First-principles data

Task: estimate the GGA-PBEsol result for LuSc2F9 [Cmmm] (remark: doubtful).
Answer: calculated E_gap 5.58 eV

Q: What does GGA-PBEsol give for gold indium silicide (AuInSi) [I4mm, #107] (in the unit cell of CuInSi)?
A: The calculated E_gap is 0.00 eV.